Computed values

RbCe2SbS8 (Cm, monoclinic) was studied in r2SCAN + SOC, where its r2SCAN+SOC band gap equals 0.96 eV.
Within r2SCAN + SOC, InTiTaO6 (P-31c) is found to have a r2SCAN+SOC band gap of 3.12 eV.
Within r2SCAN + SOC, C10H14N8O2 (P-1) is found to have a r2SCAN+SOC band gap of 1.54 eV.
C10H12N4O4 (P2_1, monoclinic) was studied in r2SCAN + SOC, where its r2SCAN+SOC band gap equals 3.93 eV.
Li2BaHfS4 (I-42m) was studied in r2SCAN + SOC, where its r2SCAN+SOC band gap equals 3.26 eV.
Within r2SCAN + SOC, CaAl2Si2O8 (P-3c1, trigonal) is found to have a r2SCAN+SOC band gap of 5.51 eV.
Li3BaSr2BiSb2 (Amm2, orthorhombic) was studied in r2SCAN + SOC, where its r2SCAN+SOC band gap equals 0.89 eV.
Within r2SCAN + SOC, Ga2Se3 (P6122) is found to have a r2SCAN+SOC band gap of 1.61 eV. Experiment gives Ga2Se3 (β, Cc) a band gap of 2.04 eV (77 K, indirect, electroabsorption).
Within r2SCAN + SOC, C14H12O6S3 (C2/c, monoclinic) is found to have a r2SCAN+SOC band gap of 1.89 eV.
RaZrO3 (Pm-3m, cubic) was studied in r2SCAN + SOC, where its r2SCAN+SOC band gap equals 3.69 eV.
Within r2SCAN + SOC, CaV2O6 (Pmn2_1, orthorhombic) is found to have a r2SCAN+SOC band gap of 2.79 eV.
Within r2SCAN + SOC, C16H8Cl2N2O2S2 (P-1, triclinic) is found to have a r2SCAN+SOC band gap of 1.23 eV.
AuAlBr3Cl (P1) was studied in r2SCAN + SOC, where its r2SCAN+SOC band gap equals 2.60 eV.
YPdF7 (P2_1/c, monoclinic) was studied in r2SCAN + SOC, where its r2SCAN+SOC band gap equals 2.33 eV.
Within r2SCAN + SOC, Rb6I2BrCl3 (C2/m) is found to have a r2SCAN+SOC band gap of 4.23 eV.
BaFeCd2H8 (P-3m1, trigonal) was studied in r2SCAN + SOC, where its r2SCAN+SOC band gap equals 1.74 eV.